DFT results

According to r2SCAN meta-GGA, KBa2BiO5 (Immm) has an E_f of -2.05 eV per atom. According to HSE06 hybrid DFT, LaPdGeC (P4/nmm) (remark: doubtful: it includes the strain energy of another functional's geometry) has an E_f of -0.49 eV per atom. At the r2SCAN meta-GGA level, FeCu3 (P4/mmm) shows an E_f of 0.18 eV per atom. According to DFT-LDA, CoInO4 (P2_1/c) (remark: doubtful: it includes the strain energy of another functional's geometry) has an E_f of -1.30 eV per atom. According to rVV10, Pt3S2Se4 (Cm) has an E_f of -0.38 eV per atom. According to r²SCAN+rVV10+SOC, MgIn2GeN4 (I-42m) has an E_f of -0.43 eV per atom. At the PET-OMAD-S (machine-learned potential) level, Ba2SH2 (P-3m1) shows an E_f of -1.14 eV per atom. According to SCAN, PbTe3 (P4/mmm) has an E_f of -0.16 eV per atom. According to DFT (PBEsol), NaMgP (P4/nmm) has an E_f of -0.61 eV per atom. At the DFT (PBEsol) level, ZnIn3PTe4 (P1) shows an E_f of -0.30 eV per atom. At the BEEF-vdW level, Ra2YAsO6 (Fm-3m) shows an E_f of -2.56 eV per atom. According to r²SCAN+D3(BJ), SbScS2Te (Cm) has an E_f of -1.15 eV per atom. According to DFT-LDA, HfIrCuIn (F-43m) has an E_f of -0.43 eV per atom. According to DFT (PBEsol), VFeSb (P6_3/mmc) has an E_f of 0.02 eV per atom. According to PET-MAD-S 1.6 (machine-learned potential), PtSnSe (Pca21) has an E_f of -0.64 eV per atom. According to r²SCAN+D3(BJ), PbSi5C6 (P-4m2) has an E_f of 0.01 eV per atom.